First-principles data

La2Ag2Al3 (space group #12), Si substituting for Al (5-fold site), 1 in 12 | PBEsol | electronic DOS in a window of about ±0.4 eV centered on the Fermi energy: 0.620 states/eV per atom
YHfGe (space group #129), Zr substituting for Hf, 1 in 8 | r2SCAN | unit cell dimension a: 4.176 Å | c-axis lattice parameter: 7.869 Å | doped-site bond distance d_avg, averaged over the 8 nearest neighbours: 2.944 Å | relative change in volume per atom: 0.255 %
Pd5Ni (space group P4/mmm), (101) surface, 7.9 Å film | WC | electronic DOS in a window of about ±0.2 eV centered on the Fermi energy: 2.024 states/eV per atom | degree of spin polarisation around E_F: -38.71 % | highest spin magnetic moment among all atomic sites: 0.968 μB
Be2Hf (space group #191), Sc substituting for Hf, 1 in 12 | r2SCAN+SOC | electronic DOS in a window of about ±0.4 eV centered on the Fermi energy: 0.524 states/eV per atom
Mn3Fe4 (space group R3m), Ru substituting for Fe (site 1 of 4), 6.25% Ru | r2SCAN (remark: not the ground state; doubtful: the cells may be in different spin or electronic states, so their differences needn't come from the stated change) | electronic DOS in a window of about ±0.4 eV centered on the Fermi energy: 0.810 states/eV per atom
Ge3SiC4 (space group Cm), (010) surface, 6.5 Å film | LDA (remark: doubtful: it includes the strain energy of another functional's geometry) | surface energy per unit area: 1.07 J/m2
Sn4Ge5Si7 (space group #8), Pb substituting for Si (site 1 of 7), 1 in 14 | PBEsol | electronic DOS in a window of about ±0.4 eV centered on the Fermi energy: 0.113 states/eV per atom
BaMgAuGa2(100) surface (space group #44), 11.1 Å film | MS-PBEl | work function: 3.32 eV
Al6BP7 (space group #160), neutral Al monovacancy (site 6 of 6), 56-atom cell, from the pure elements | r2SCAN+rVV10 (remark: doubtful: it includes the strain energy of another functional's geometry) | defect formation energy: 4.84 eV
Zr4NbCN4 (space group #8), neutral Zr monovacancy (site 1 of 4), 30-atom cell, from the pure elements | PET-MAD-S 1.6 (machine-learned potential) | defect formation energy: 2.80 eV
CoPdP (space group P4/nmm) | MACE-MPA-0 (machine-learned potential) | E_f: -0.60 eV atom⁻¹
SnGe2SSe2 (space group #1), neutral S antisite on the Se site (site 4 of 4), 36-atom cell, from the pure elements | r2SCAN (remark: doubtful: it includes the strain energy of another functional's geometry) | defect formation energy: -0.08 eV